Calculated properties

Formula & System & Method & W–C separation for the bond that undergoes scission in the reaction [angstrom] & Mayer bond index of the W-C bond that the reaction cleaves & Al–H separation for the bond that undergoes scission in the reaction [angstrom] & Mayer bond index of the Al-H bond that the reaction cleaves & W–H separation for the bond created by the reaction [angstrom] & Mayer bond order of the W–H bond formed in the reaction \\
\hline
reaction intermediate of W(CH3)6 + AlH3 → WH(CH3)5 + AlH2(CH3) (ligand exchange, gas phase) & S = 0, new bonds formed and old bonds not yet broken & ωB97X-D3(BJ) & 2.41 & 0.58 & 1.68 & 0.36 & 1.80 & 0.55 \\